DFT results

Formula, Symmetry, System, Functional, Computed band gap [eV]
Li2CsCl3, Immm, on the lattice of Li2TlCl3, r²SCAN0, 7.79